compound	system	theory	remark	result
dried amorphous SiO2, with strained, exposed Si and 1.4 free OH per nm²	C atom (bonded to 3 H and O) of intact adsorbed MeOH, coverage 0.69 per nm²	r²SCAN on r²SCAN+rVV10 geometries	one small patch, and a learned potential made the glass; the surface is metastable, as it has a lower form	ground-state Bader charge of C 0.38 e; final-state Bader charge of C, including the core-hole charge -0.60 e; core-hole-induced increase in the adsorbate's Bader electron count (overestimates CT) 0.12
(OH + H)/Si(100)-(2×1) (one pair per dimer, all OH on one side of the row)	C atom (in C5H9N2, which has no bond to the surface; bonded to H, C and N; one of 2 alike) of reacted 1,3-dimethylimidazol-2-ylidene (turned into C5H9N2 (with H from the slab, with no bond to the surface)), coverage 0.85 per nm²	r²SCAN on r²SCAN+rVV10 geometries	other products may be lower	ground-state Bader charge of C 0.42 e
clean MgO(100) surface	C atom (in C5H7O2; bonded to 3 H and C; one of 2 alike) of reacted acetylacetone (enol) (split into C5H7O2 (on Mg) and H (on O)), coverage 0.71 per nm²	r²SCAN on r²SCAN+rVV10 geometries	other products may be lower	ground-state Bader charge of C 0.06 e; final-state Bader charge of C, including the core-hole charge -1.08 e; core-hole-induced increase in the adsorbate's Bader electron count (overestimates CT) 0.07
bare Ru(0001)	C atom (bonded to 2 H and 2 C; one of 2 alike) of intact adsorbed BuOH, coverage 0.99 per nm²	r²SCAN on r²SCAN+rVV10 geometries	-	ground-state Bader charge of C 0.08 e; final-state Bader charge of C, including the core-hole charge -1.06 e; core-hole-induced increase in the adsorbate's Bader electron count (overestimates CT) 0.36; peak-to-peak variation of the initial-state carbon 1s shift among like atoms 0.29 eV
pristine iridium (111) substrate	C atom (in C14H17Ru; bonded to H, 2 C and Ru; one of 4 alike) of reacted Ru(EtCp)2 (split into C14H17Ru (on Ir) and H (on Ir)), coverage 0.98 per nm²	r²SCAN on r²SCAN+rVV10 geometries	other products may be lower; a charge-transfer final state, so the main line may lie higher	final-state Bader charge of C, including the core-hole charge -1.24 e; core-hole-induced increase in the adsorbate's Bader electron count (overestimates CT) 0.86
pristine tungsten (110) substrate	C atom (in C8H13Pt; bonded to 3 H and Pt, and to W of the surface) of reacted Pt(MeCp)Me3 (split into C8H13Pt (on W) and CH3 (on W)), coverage 0.88 per nm²	r²SCAN on r²SCAN+rVV10 geometries	other products may be lower	ground-state Bader charge of C -0.31 e; final-state Bader charge of C, including the core-hole charge -1.10 e; core-hole-induced increase in the adsorbate's Bader electron count (overestimates CT) 0.71
pristine molybdenum (110) substrate	C atom (in C6H18HfN3; bonded to 3 H and N; C-N 1.45 Å) of the adsorbed product of the step Hf(NMe2)4 → Hf(NMe2)3* + NMe2*, coverage 0.89 per nm²	r²SCAN on r²SCAN+rVV10 geometries	the product may have lower forms; the hole is probably overscreened in this small cell; a charge-transfer final state, so the main line may lie higher	final-state Bader charge of C, including the core-hole charge -0.75 e; core-hole-induced increase in the adsorbate's Bader electron count (overestimates CT) 0.69
HfO₂(-111) (monoclinic, hydroxylated, 2.3 terminal OH nm⁻² + 2.3 bridging OH nm⁻²)	C atom (in C6H15HfN2; bonded to H, N, C and Hf) of the adsorbed product of the step O-Hf(NEtMe)3* → O-Hf(NEtMe)(NMeCHMe)* + HNEtMe (earlier: Hf(NEtMe)4 binds at O-H and loses NEtMe as HNEtMe), coverage 0.76 per nm²	r²SCAN on r²SCAN+rVV10 geometries	the product may have lower forms	ground-state Bader charge of C -0.14 e; final-state Bader charge of C, including the core-hole charge -0.86 e; core-hole-induced increase in the adsorbate's Bader electron count (overestimates CT) 0.23